Calculations on PtCu5Ni (P1) with PBEsol+DMFT yield a maximum dynamically screened moment of a d shell in the paramagnetic state of 0.190 μB, a maximum equal-time d-shell moment of 0.986 μB and a mass enhancement m*/m of 1.356.